DFT results

According to PBEsol+DMFT, monoclinic Ba2NiB2O6 (100) in C2/m (slab thickness = 12.3 Å) has a calculated E_g of 4.88 eV.

At the BEEF-vdW level, a slab cut parallel to the (10-11) plane of Nb6Ni7 (roughly 8 Å in thickness, outermost Nb sites occupied by Ta) shows a density of states within about 0.2 eV of the Fermi energy of 1.148 states/eV per atom.